compound	method	remark	result
AlSb(110) deposited on RbHoS2(10-14)	r²SCAN+rVV10	-	W_sep 0.50 J/m²; shortest nearest-neighbor distance across the interface 2.36 angstrom; interface dipole 1.53 eV
ScSi/Si(111), with interfacial Pd	r²SCAN	-	interfacial energy σ 0.61 J/m²
film of Hf5Te4(110) on Sb2S3(100)	r²SCAN+rVV10 with HSE06 band edges	this method failed a lab check: a barrier's change between two metals on one substrate	Schottky barrier to the conduction band 0.60 eV; Schottky barrier to the valence band 1.18 eV
CdI2 on MoSSe	r²SCAN+rVV10 with HSE06 band edges	-	ΔEc (top layer relative to the bottom layer) 0.084 eV
Pd(001) bonded to InTaO4(−111) (wolframite type)	r²SCAN+rVV10	this method failed a lab check: a work of adhesion's change between two substrates	W_sep 1.29 J/m²; work of adhesion Wad (at most 2γ_metal) 1.29 J/m²; Young's contact angle 113 degrees
Ru2Si on AlP(001)	r²SCAN with HSE06 band edges	this method failed a lab check: a barrier's change between two contacts on one III–V crystal; this method failed a lab check: a barrier's change between two nitrides or other such compounds on Si or Ge	Schottky barrier to the conduction band 0.70 eV; Schottky barrier to the valence band 1.56 eV
largely disordered Zr3Ni/amorphous HfO2	r²SCAN	a learned potential made the glass; this method failed its lab check	effective work function (EWF) 3.730 eV
amorphous Hf0.7Sr0.3O1.7 on 4H-SiC	r²SCAN with hybrid band edges	a learned potential made the glass; this method failed a lab check: barrier for electrons	conduction-edge offset (insulator relative to the semiconductor) 0.411 eV
Fe(110) bonded to LaScO3(100) (orthorhombic perovskite type)	r²SCAN+rVV10	-	interface distance d_int 1.60 angstrom
ZrRh3/GaSb(110)	r²SCAN with HSE06 band edges	this method failed its lab check	Schottky barrier to the conduction band 0.42 eV; Schottky barrier to the valence band 0.12 eV
P63/mmc LiO(11-20) on Pm-3m K3AuO(110)	r²SCAN+rVV10	-	W_sep 0.80 J/m²; shortest nearest-neighbor distance across the interface 1.84 angstrom; interface dipole 2.54 eV
CuAu3(100) deposited on TiO2(100) [P4_2/mnm]	r²SCAN+rVV10	-	shortest nearest-neighbor distance across the interface 1.97 angstrom; interface dipole -0.52 eV